We ran HSE06 hybrid DFT on the $\mathrm{Ti_{i}}$ defect in β-Si$_{3}$N$_{4}$ (P6$_{3}$/m) (in its lowest form at each charge) (remark: the supercell may bias an open shell's anisotropy; not checked against measurements) and found that its slope of the formation energy with tensile biaxial strain in the (001) plane (charge +1, Fermi level at the valence band top) is -74 meV/% and its slope of the formation energy with tensile strain under uniaxial stress along [100] (charge +1, Fermi level at the valence band top) is -21 meV/%.

We ran ωB97M-V//ωB97X-D3(BJ) on gaseous PH2(NH2) (name: aminophosphine) (remark: not checked against measurements) and found that its vertical ionization energy is 9.86 eV and its adiabatic ionization energy is 8.53 eV.

We ran r2SCAN meta-GGA on the Al vacancy on Al-terminated D019 Al3Y(10-11) (ideal cut, lowest-energy termination) (remark: this method missed its lab check on pure metals' adatoms; uses lower magnetic states in which it wasn't relaxed; this ideal face wouldn't be stable in equilibrium) and found that its migration barrier (along [010]) is 1.55 eV, its activation energy of diffusion, formation plus migration (along [010], stoichiometric crystal at 300 °C) is 1.80 eV, its migration barrier (across [010]) is 1.79 eV and its activation energy of diffusion, formation plus migration (across [010], stoichiometric crystal at 300 °C) is 2.04 eV.

We ran HSE06 on r2SCAN geometries on a Zn atom (neighbours O at 1.94, 1.97, 2.01 and 2.05 Å; nearest metal In at 2.96 Å; 4.77 Å from the defect) at an O vacancy (charge +1; the missing O was bonded to 1 In, 1 Ga and 1 Zn; nearest metals Ga at 2.0 Å, Zn at 2.0 Å, In at 2.9 Å, Ga at 3.1 Å and Ga at 3.2 Å) in non-crystalline In–Ga–Zn oxide with [In]:[Ga]:[Zn] = 1:2:1 (remark: not checked against measurements; a learned potential made the glass; the isotropic part lacks core polarization; this form is never the stable one in HSE06) and found that its isotropic ⁶⁷Zn hyperfine coupling is 10.9 MHz, its principal ⁶⁷Zn hyperfine value (smallest in size) is 10.3 MHz, its principal ⁶⁷Zn hyperfine value (middle in size) is 10.6 MHz and its principal ⁶⁷Zn hyperfine value (largest in size) is 12.0 MHz.

When W at the coincidence interface of Ru(0001) with Si-terminated 3C-SiC(111) (one solute atom per 0.76 nm², matched at 4:3 surface cells, rotated by 30°, SiC strained by 1.4% and 1.4%) is calculated with DFT (PBEsol) (remark: the same calculation in r2SCAN missed its lab check; an idealized interface, with no sites tried inside the SiC), the Rice-Wang change in the work of separation per solute atom (negative if embrittling) (solute on the Ru fracture surface) is 0.05 eV.

When the $\mathrm{P_{Pb}}$ defect in Pb$_{2}$ZrTiO$_{6}$ (R3m) (on the 3a site with 9 O neighbours at a mean 2.77 Å) is calculated with r2SCAN meta-GGA (remark: this charge state isn't settled), the distance from the P atom to its nearest neighbour, O (charge +3) is 1.51 Å, the displacement of the P atom from the lattice site (charge +3) is 1.11 Å, the distance from the P atom to its nearest neighbour, O (charge +1) is 1.64 Å, the displacement of the P atom from the lattice site (charge +1) is 0.83 Å, the distance from the P atom to its nearest neighbour, O (charge 0) is 1.64 Å and the displacement of the P atom from the lattice site (charge 0) is 0.80 Å.

We ran HISS on substitutional F at the O site in a-InGaZnO with In:Ga:Zn = 10:1:1 (at an O site originally bonded to Ga at 1.86 Å, Ga at 1.87 Å, Zn at 1.97 Å) (remark: a learned potential made the glass; not checked against measurements; one site in one model) and found that its reaction energy of filling the O vacancy (negative if favourable) (from ½F2, charge 0 when empty and +1 when filled, Fermi level at the conduction band minimum) is -5.72 eV and its reaction energy of filling the O vacancy (negative if favourable) (from ½F2, charge +2 when empty and +1 when filled, Fermi level at the conduction band minimum) is -4.25 eV.

We ran r2SCAN meta-GGA on an O atom (bonded to 1 Ga and 2 Zn; to 1 In, 1 Ga and 2 Zn without the defect; 3.62 Å from the defect) at an O vacancy holding one H (charge +1; as H on metal; the missing O was bonded to 2 In and 1 Ga; nearest metals In at 2.1 Å, In at 2.4 Å, Zn at 2.6 Å, Ga at 2.7 Å and Zn at 3.1 Å) in non-crystalline In–Ga–Zn oxide with [In]:[Ga]:[Zn] = 2:1:1 (remark: not checked against measurements; a learned potential made the glass; without the cell's charged background, about 0.2 eV higher per unit of positive charge; with the core hole its sign may differ) and found that its initial-state O 1s binding-energy shift (relative to its element's mean in the defect-free film) is -0.06 eV and its initial-state O 1s binding-energy shift (relative to the same atom without the defect) is -0.03 eV.

We ran DD-RSH-CAM on Zn on Ga's site in GaAl7N8 (Cm) (an ordered alloy) (remark: a lower state may be missing; a further charge may be stable; this method missed its lab check) and found that its highest stable charge is 1 e and its lowest stable charge is -1 e.

We ran rev-vdW-DF2 on r2SCAN+rVV10 geometries on the reaction Si-CH3 + NH3 → Si-NH2 + CH4 of one molecule with one Si-CH3 bond in porous OSG low-k dielectric (SiCOH) with Si:CH3 = 3:2 (represented by Si$_{27}$C$_{18}$O$_{45}$H$_{54}$) (at one 1.84 Å bond picked for a low transition state and for a low product, with the attacked Si bonded to 3 O and 1 C, and the leaving C to 3 H and 1 Si at angles of 111°, 111° and 111° to the bond) (remark: the same calculation in r2SCAN+rVV10 missed its lab check on reaction energies; the glass is a bond-switching model) and found that its reaction energy (from the free gas and the empty glass, with the by-product removed to the gas, negative if favourable) is -0.72 eV.

We ran HSE06 (relaxed in HSE06) on O_i in a-InGaZnO$_{4}$ (quench rate 3 K/ps) (at a site where it rests at charge 0 as a peroxide ion, with O bonded to Ga at 1.98 Å, In at 2.39 Å, In at 2.48 Å, and O bonded to Zn at 2.09 Å, Zn at 2.12 Å, Ga at 2.13 Å, Fermi level at the conduction band minimum, against ½O2) (remark: a learned potential made the glass; not checked against measurements, and a related check on crystals missed; one site in one model; includes a lasting rearrangement of the glass) and found that its formation energy (charge -2) is -0.71 eV.

We ran HSE06 hybrid DFT on the $\mathrm{Ca_{C}}$ defect in 4H-SiC (on the 2b site with 4 Si neighbours at a mean 1.88 Å) (remark: a further charge may be stable) and found that its highest stable charge is 4 e.

We ran PBE0-D3(BJ)/SMD//B3LYP-D4 on the splitting of the germanium–hydrogen bond of Ge(SiH$_{3}$)F$_{2}$–H (a cluster mimicking SiGe) by the HF$_{2}$⁻ anion in water (3 further explicit waters, etchant at 1 mol/L, associative path) (remark: this method missed its lab check; ωB97M-V's barriers for Ge and SiGe are far above those from measured etch rates) and found that its Gibbs energy barrier at 25 °C (largest rise from the reactants or any minimum reached first) is 102.0 kJ/mol and its log10 of the Eyring rate per bond in s⁻¹ (25 °C, 1 mol/L of etchant) is -5.1.

We ran transition-state theory with Eckart tunneling on r2SCAN-D4//ωB97X-D3(BJ) on the gas-phase ligand exchange Pt(MeCp)(CH3)3 + BH3 → PtH(MeCp)(CH3)2 + BH2CH3 (remark: not checked against measurements) and found that its log10 of the rate constant in cm³ molecule⁻¹ s⁻¹ (100 °C, high-pressure limit) is -20.7, its log10 of the rate constant in cm³ molecule⁻¹ s⁻¹ (200 °C, high-pressure limit) is -19.3, its log10 of the rate constant in cm³ molecule⁻¹ s⁻¹ (300 °C, high-pressure limit) is -18.4 and its log10 of the rate constant in cm³ molecule⁻¹ s⁻¹ (400 °C, high-pressure limit) is -17.7.

When Si–N bond cleavage in the silicon oxynitride cluster model Si(OSiH$_{3}$)$_{3}$-NHSiH$_{3}$ by H$_{3}$PO$_{4}$ in aqueous solution (3 further explicit waters, etchant at 1 mol/L, associative path) is calculated with r2SCAN-D4/SMD//B3LYP-D4 (remark: this method missed its lab check; ωB97M-V's Si-N barriers are far below those from measured etch rates), the Gibbs energy barrier at 25 °C (largest rise from the reactants or any minimum reached first) is 57.1 kJ/mol and the log10 of the Eyring rate per bond in s⁻¹ (25 °C, 1 mol/L of etchant) is 2.8.

We ran CCSD(T)//ωB97X-D3(BJ) on H-atom loss on electron ionization of gaseous MoHCl (products: MoCl⁺ + H + 2 e⁻) (remark: not checked against measurements) and found that its thermochemical threshold energy at 0 K is 10.59 eV.

When the formation of CH$_{3}$COOH and SiH$_{2}$(OH)(OSiH$_{2}$PH$_{2}$) from CH$_{3}$C(O)OOH and SiH$_{2}$(OH)(SiH$_{2}$PH$_{2}$) in aqueous solution (undissociated molecules at 1 mol/L in pure water, no explicit solvent) is calculated with ωB97M-V/C-PCM//B3LYP-D4 (remark: checked against only a few measurements), the Gibbs energy of reaction at 25 °C is -540.0 kJ/mol.

When an O atom (bonded to 2 In and 2 Zn at 2.01 to 2.17 Å) in amorphous In-Ga-Zn oxide (In:Ga:Zn = 5:1:6) (defect-free, quenched sample 1) is calculated with LAK on r2SCAN geometries (remark: such values missed their lab check; a learned potential made the glass), the quadrupole coupling C_Q of ¹⁷O is 2.69 MHz.

We ran ωB97X-D3(BJ) on gaseous CHI3⁺ (doublet, rearranged, cation of: triiodomethane) and found that its Hirshfeld charge on the C atom is -0.10 e, its Hirshfeld charge on the H atom is 0.09 e, its least positive Hirshfeld charge on one I atom is 0.19 e, its most positive Hirshfeld charge on one I atom is 0.41 e, its Hirshfeld spin population on the C atom is 0.02 and its Hirshfeld spin population on the H atom is 0.00.

We ran transition-state theory on HSE06-D3(BJ)//r2SCAN+rVV10 on the reaction O-H* + Ta(NMe2)5 → O-Ta(NMe2)4* + HNMe2 (Ta(NMe2)5 = pentakis(dimethylamido)tantalum) on amorphous Al$_{2}$O$_{3}$ surface with an OH density of 7.2 nm⁻² (1.11 nm² cell, gas at 10 Pa) (remark: r2SCAN+rVV10 missed its lab check on sticking probabilities; crowded by its periodic images; includes a rearrangement of the surface; one patch of a glass that a learned potential made; other bonds change too; the slab has a lower form) and found that its log10 of the net rate per site in s⁻¹, ignoring competing reactions (150 °C) is 4.1, its log10 of the net rate per site in s⁻¹, ignoring competing reactions (250 °C) is 4.1, its log10 of the net rate per site in s⁻¹, ignoring competing reactions (350 °C) is 4.0 and its log10 of the net rate per site in s⁻¹, ignoring competing reactions (450 °C) is 4.0.

When the ($\mathrm{H_{i}}$–$\mathrm{Pt_{Si}}$) defect complex in diamond cubic Si (charge 0, spin 1/2, about Cs symmetry, nucleus: Si with 3 Si at 2.33 to 2.38 Å, 1 H at 2.35 Å and 1 Pt at 2.37 Å, 2.37 Å from the atom with the most spin, mean of 2 alike) is calculated with PBEsol on HSE06 geometries (remark: the isotropic part lacks core polarization), the isotropic ²⁹Si hyperfine coupling a is -39.4 MHz and the axial ²⁹Si hyperfine coupling b (A∥ = a + 2b) is -15.5 MHz.

We ran ωB97X-D3(BJ) on gaseous HfHCl (name: chlorohydridohafnium) and found that its zero-point energy is 0.148 eV.

We ran ωB97M-V without VV10//ωB97X-D3(BJ) on gaseous Zr(OMe) (name: methoxozirconium) and found that its dipole moment is 1.23 D.

We ran HSE06 ΔSCF on r2SCAN+rVV10 geometries on a C atom (in C3H9Si; bonded to 3 H and Si; one of 3 alike) of the adsorbed product of the step O-H* + SiMe3(NMe2) → O-SiMe3* + HNMe2 on MgO(111) (hydroxylated, bridging OH: 13.1 nm⁻²) (coverage 1.09 per nm²) (remark: its lab check passed, but had no case like this; the product may have lower forms) and found that its core-level C 1s binding energy (from the vacuum level of the adsorbate-free surface, calibrated to one measured line) is 287.97 eV.